DFT results

Calculations on Sc₃Ru₂Ga in No. 123 with PET-MAD-S 1.6 (machine-learned potential) (remark: without LO-TO splitting) yield a top optical phonon of 311 cm-1.

With PET-OMat-S (machine-learned potential), we obtain for Rb₂LiRhH₆ in No. 164 (remark: without LO-TO splitting) a top optical phonon of 1789 cm-1.

Calculations on CaHgI2 in R-3m with WC (remark: doubtful: it relaxed to a cell whose proportions differ from the given one's by over 8%; without LO-TO splitting) yield a top optical phonon of 231 cm-1.

With PBEsol, we obtain for ordered Hf₂Ge₀.₅Si₀.₅ in No. 124 (remark: without LO-TO splitting) a top optical phonon of 343 cm-1.

With PBEsol, we obtain for Cd₄FeOSe₄ in No. 82 (remark: without LO-TO splitting) a top optical phonon of 388 cm-1.

Calculations on ScHfAg4 in P4/mmm with PBEsol (remark: without LO-TO splitting) yield a top optical phonon of 226 cm-1.

Calculations on Ti₂V₃Si₄ in No. 14 with PET-OMat-S (machine-learned potential) (remark: without LO-TO splitting) yield a top optical phonon of 499 cm-1.

With MACE-MPA-0 (machine-learned potential), we obtain for Nb₄NiInC₂ in No. 187 (remark: without LO-TO splitting) a top optical phonon of 509 cm-1.

With PBEsol, we obtain for BaMnIrAs₂ in No. 119 (remark: not the ground state; without LO-TO splitting) a top optical phonon of 251 cm-1.

With PBEsol, we obtain for Ag₃SiTe₄ in No. 31 (remark: without LO-TO splitting) a top optical phonon of 323 cm-1.

With SevenNet-0 (machine-learned potential), we obtain for PdNi3In6 in P3m1 (remark: without LO-TO splitting) a top optical phonon of 187 cm-1.

Calculations on Ru₂PtGa₃ in No. 123 with PET-OMAD-S (machine-learned potential) (remark: without LO-TO splitting) yield a top optical phonon of 232 cm-1.

Calculations on La3Mn2N5 in Immm with PET-OMat-S (machine-learned potential) (remark: not the ground state; without LO-TO splitting) yield a top optical phonon of 578 cm-1.

With PET-MAD-S 1.6+D3(BJ) (machine-learned potential), we obtain for TiSi₂C₃ in No. 156 (remark: without LO-TO splitting) a top optical phonon of 857 cm-1.

Calculations on Cs₂SnCl₂At₂ in No. 139 with PET-MAD-S 1.6 (machine-learned potential) (remark: without LO-TO splitting) yield a top optical phonon of 109 cm-1.

With PBEsol, we obtain for Y₃Ag₈ in No. 12 (remark: without LO-TO splitting) a top optical phonon of 182 cm-1.